Calculated properties

HSE06 hybrid DFT run on P3Rb4 (space group Cmcm) finished: calculated energy band gap = 0.79 eV
r2SCAN+U run on CrNbO6Zr (space group P4_2nm) finished: n(O 2p) per atom summed over filled states = 4.9, O 2p-band center vs. VBM (occupied states) = -3.07 eV
r2SCAN meta-GGA run on AgBiF6Fr2 (space group Fm-3m) finished: CBM effective mass = 0.80 m₀
r2SCAN+rVV10 run on CeNp2Rb2S6 (space group C2/m) finished: electron effective mass me* along the a direction = 1.1 m₀, electron effective mass me* along the b direction = 1.2 m₀
r2SCAN+U run on CrAmCmHfO6 (space group F-43m) finished: first-neighbor distance r(Cr–O) = 1.94 Å, first-neighbor distance r(Hf–O) = 2.03 Å, first-neighbor distance r(Am–O) = 2.81 Å, minimum Cm–O interatomic distance = 2.81 Å
r2SCAN+U shifted to the HSE06 gap run on CoCu2HoO7Ra2 (space group Pmmm) finished: refractive index n (λ → ∞) = 2.46, high-frequency dielectric constant ε∞ = 6.06, optical constant n at 589 nm = 3.01, optical birefringence (λ → ∞) = 0.430, birefringence at 589 nm = 0.933, direct absorption onset at α = 1 μm⁻¹ = 2.29 eV
r2SCAN meta-GGA run on BaMgPtGe2 (space group I-4m2) finished: worst-axis ρ0λ = 23.6 ×10⁻¹⁶ Ω m²
r2SCAN+rVV10 run on BiCl6RbSr (space group P-31c) finished: E_form = -2.02 eV per atom